{"compound": "W2Se3Te", "space_group": "P-6m2", "system": "P3m1 order with 9% unlike pairs", "method": "vdW-DF-C09", "remark": "doubtful: it includes the strain energy of another functional's geometry", "ΔHf [eV atom⁻¹]": -0.35}
{"compound": "Ag2CrO4", "space_group": "Cmcm", "method": "r2SCAN", "ΔHf [eV atom⁻¹]": -1.12, "experiment": "Ag2CrO4 (Pnma): formation enthalpy = -732 kJ/mol, or -1.08 eV/atom (298 K)"}
{"compound": "MgZnO2", "space_group": "P3m1", "method": "LDA", "remark": "doubtful: it includes the strain energy of another functional's geometry", "ΔHf [eV atom⁻¹]": -2.17}
{"compound": "In3PSb2", "space_group": "I-4m2", "method": "PBEsol", "ΔHf [eV atom⁻¹]": -0.08}
{"compound": "MoTi3V2N6", "space_group": "Pmm2", "method": "PBEsol", "ΔHf [eV atom⁻¹]": -1.43}
{"compound": "CdZnS2", "space_group": "P-6m2", "system": "started as P-6m2", "method": "PET-OMat-S (machine-learned potential)", "ΔHf [eV atom⁻¹]": -0.54}
{"compound": "rutile WO2", "method": "LDA", "remark": "doubtful: it includes the strain energy of another functional's geometry", "ΔHf [eV atom⁻¹]": -2.26, "experiment": "WO2 (P21/c): formation enthalpy = -1.95 eV/atom (298 K)"}
{"compound": "Mn7Co", "space_group": "Pmmm", "method": "PET-OMat-S (machine-learned potential)", "ΔHf [eV atom⁻¹]": -0.01}
{"compound": "RuCoNiSi6", "space_group": "I4mm", "method": "PW91", "remark": "doubtful: it includes the strain energy of another functional's geometry", "ΔHf [eV atom⁻¹]": -0.34}
{"compound": "GeCSi4N8", "space_group": "R3m", "method": "PET-OMAD-S (machine-learned potential)", "ΔHf [eV atom⁻¹]": -0.49}
{"compound": "AuPdIn8", "space_group": "C222", "method": "PBEsol", "ΔHf [eV atom⁻¹]": -0.16}
{"compound": "Re3MoO12", "space_group": "Cmmm", "method": "PBE", "ΔHf [eV atom⁻¹]": -1.82}
{"compound": "PtNiCu2", "space_group": "C2/m", "method": "LAK", "remark": "doubtful: it includes the strain energy of another functional's geometry", "ΔHf [eV atom⁻¹]": -0.07}
{"compound": "CoPtCuNi", "space_group": "P4mm", "method": "PBEsol", "remark": "doubtful: it includes the strain energy of another functional's geometry", "ΔHf [eV atom⁻¹]": 0.04}
{"compound": "MnPtAs", "space_group": "P-62m", "system": "spins ferromagnetic", "method": "LDA", "remark": "doubtful: it includes the strain energy of another functional's geometry", "ΔHf [eV atom⁻¹]": 0.07}
{"compound": "Hf3SiO8", "space_group": "P-43m", "method": "PBE", "ΔHf [eV atom⁻¹]": -3.31}